First-principles data

- gaseous Mg(NCO)2, name: bis(isocyanato)magnesium: CCSD(T)//ωB97X-D3(BJ) (remark: not checked against measurements) IE_v 10.89 eV, first adiabatic ionization energy 10.64 eV, vertical electron affinity 0.54 eV, adiabatic electron affinity (AEA) 1.30 eV, vertical electron detachment energy of the anion 2.16 eV
- gaseous TaBr2, name: tantalum dibromide: ωB97M-V//ωB97X-D3(BJ) (remark: not checked against measurements; a ground state's spin is unsure) IE_v 7.91 eV, first adiabatic ionization energy 7.58 eV, vertical electron affinity 1.73 eV, adiabatic electron affinity (AEA) 1.89 eV, vertical electron detachment energy of the anion 1.94 eV
- gaseous ZnMe(OSiH3), name: methyl(siloxo)zinc: ωB97M-V//ωB97X-D3(BJ) (remark: not checked against measurements) IE_v 10.38 eV, first adiabatic ionization energy 9.84 eV, adiabatic electron affinity (AEA) 0.07 eV, vertical electron detachment energy of the anion 1.09 eV
- gaseous Si(NMe2)2(OH), name: bis(dimethylamido)(hydroxo)silicon: B2GP-PLYP-D3(BJ)//ωB97X-D3(BJ) (remark: not checked against measurements) IE_v 6.80 eV, first adiabatic ionization energy 5.33 eV, vertical electron affinity 0.26 eV, adiabatic electron affinity (AEA) 0.99 eV, vertical electron detachment energy of the anion 1.84 eV
- gaseous SnMe2(tBu), name: (tert-butyl)dimethyltin: PBE0-D3(BJ)//ωB97X-D3(BJ) (remark: not checked against measurements) IE_v 6.93 eV, first adiabatic ionization energy 6.14 eV, vertical electron affinity 0.96 eV, adiabatic electron affinity (AEA) 1.58 eV, vertical electron detachment energy of the anion 1.94 eV
- gaseous SiI3, name: triiodosilyl radical: B2GP-PLYP-D3(BJ)//ωB97X-D3(BJ) (remark: not checked against measurements) IE_v 7.91 eV, vertical electron affinity 2.25 eV, adiabatic electron affinity (AEA) 3.16 eV, vertical electron detachment energy of the anion 3.59 eV
- gaseous SiEt(NMe2), name: (dimethylamido)(ethyl)silicon: PBE0-D3(BJ)//ωB97X-D3(BJ) (remark: not checked against measurements) IE_v 7.68 eV, first adiabatic ionization energy 7.29 eV
- gaseous Si(SH)3, name: tris(sulfanyl)silicon: ωB97M-V//ωB97X-D3(BJ) (remark: not checked against measurements) IE_v 7.66 eV, first adiabatic ionization energy 6.59 eV, vertical electron affinity 1.47 eV, adiabatic electron affinity (AEA) 2.36 eV, vertical electron detachment energy of the anion 3.16 eV
- gaseous GaMe2(SiH3), name: dimethyl(silyl)gallium: r2SCAN-D4//ωB97X-D3(BJ) (remark: not checked against measurements) IE_v 8.83 eV, first adiabatic ionization energy 8.02 eV, adiabatic electron affinity (AEA) 0.51 eV, vertical electron detachment energy of the anion 1.20 eV
- gaseous ReOCl3, name: trichlorooxorhenium: ωB97M-V//ωB97X-D3(BJ) (remark: not checked against measurements) IE_v 9.25 eV, first adiabatic ionization energy 9.02 eV, vertical electron affinity 2.51 eV, adiabatic electron affinity (AEA) 2.80 eV, vertical electron detachment energy of the anion 3.11 eV
- gaseous ReO2(NH2), name: amidodioxorhenium: ωB97M-V//ωB97X-D3(BJ) (remark: not checked against measurements) IE_v 9.19 eV, first adiabatic ionization energy 9.08 eV, vertical electron affinity 0.88 eV, adiabatic electron affinity (AEA) 1.62 eV
- gaseous CHFCl2, name: dichlorofluoromethane: ωB97M-V//ωB97X-D3(BJ) IE_v 11.79 eV, first adiabatic ionization energy 11.26 eV
- gaseous Te(vinyl), name: vinyltellurium: CCSD(T)//ωB97X-D3(BJ) (remark: not checked against measurements) IE_v 8.28 eV, first adiabatic ionization energy 8.27 eV, vertical electron affinity 1.88 eV, adiabatic electron affinity (AEA) 1.95 eV, vertical electron detachment energy of the anion 1.94 eV
- gaseous Sr(allyl)2, name: bis(allyl)strontium: B2GP-PLYP-D3(BJ)//ωB97X-D3(BJ) (remark: not checked against measurements) IE_v 7.08 eV, first adiabatic ionization energy 6.50 eV, adiabatic electron affinity (AEA) 0.43 eV, vertical electron detachment energy of the anion 0.65 eV
- gaseous VCl2, name: vanadium dichloride: PBE0-D3(BJ)//ωB97X-D3(BJ) (remark: not checked against measurements) IE_v 9.31 eV, first adiabatic ionization energy 9.04 eV, vertical electron affinity 1.45 eV, adiabatic electron affinity (AEA) 1.62 eV, vertical electron detachment energy of the anion 1.89 eV
- gaseous ReOCl2, name: dichlorooxorhenium: r2SCAN-D4//ωB97X-D3(BJ) (remark: not checked against measurements) IE_v 8.89 eV, vertical electron affinity 1.60 eV, adiabatic electron affinity (AEA) 1.73 eV, vertical electron detachment energy of the anion 1.84 eV
- gaseous PbMe4, name: tetramethyllead: r2SCAN-D4//ωB97X-D3(BJ) (remark: not checked against measurements) IE_v 8.67 eV, first adiabatic ionization energy 7.89 eV
- gaseous AlMe2(hfac), name: (hexafluoroacetylacetonato)dimethylaluminium: r2SCAN-D4//ωB97X-D3(BJ) (remark: not checked against measurements) IE_v 9.00 eV, first adiabatic ionization energy 8.53 eV, vertical electron affinity 1.76 eV, adiabatic electron affinity (AEA) 2.40 eV, vertical electron detachment energy of the anion 2.77 eV
- gaseous RhOCl2, name: dichlorooxorhodium: PBE0-D3(BJ)//ωB97X-D3(BJ) (remark: not checked against measurements) IE_v 10.42 eV, vertical electron affinity 2.81 eV, adiabatic electron affinity (AEA) 3.40 eV, vertical electron detachment energy of the anion 4.08 eV
- gaseous Ir(OMe)3, name: trimethoxoiridium: CCSD(T)//ωB97X-D3(BJ) (remark: not checked against measurements) IE_v 8.09 eV, first adiabatic ionization energy 7.82 eV, vertical electron affinity 0.16 eV, adiabatic electron affinity (AEA) 1.18 eV, vertical electron detachment energy of the anion 2.10 eV
- gaseous Ge(NH2)3, name: triamidogermanium: r2SCAN-D4//ωB97X-D3(BJ) (remark: not checked against measurements) IE_v 7.14 eV, first adiabatic ionization energy 6.21 eV, vertical electron affinity 0.64 eV, adiabatic electron affinity (AEA) 1.36 eV, vertical electron detachment energy of the anion 1.79 eV
- gaseous Pt(cod), name: (1,5-cyclooctadiene)platinum: B2GP-PLYP-D3(BJ)//ωB97X-D3(BJ) (remark: not checked against measurements) IE_v 7.75 eV, first adiabatic ionization energy 6.02 eV, vertical electron affinity 0.60 eV, adiabatic electron affinity (AEA) 0.65 eV, vertical electron detachment energy of the anion 0.66 eV
- gaseous InMe3(py), name: trimethyl(pyridine)indium: PBE0-D3(BJ)//ωB97X-D3(BJ) (remark: not checked against measurements) IE_v 7.92 eV, first adiabatic ionization energy 7.01 eV, vertical electron affinity 0.14 eV, adiabatic electron affinity (AEA) 0.60 eV, vertical electron detachment energy of the anion 0.86 eV
- gaseous PBr2, name: phosphorus dibromide: CCSD(T)//ωB97X-D3(BJ) (remark: not checked against measurements) IE_v 8.51 eV, first adiabatic ionization energy 8.41 eV, vertical electron affinity 1.64 eV, adiabatic electron affinity (AEA) 1.87 eV, vertical electron detachment energy of the anion 1.97 eV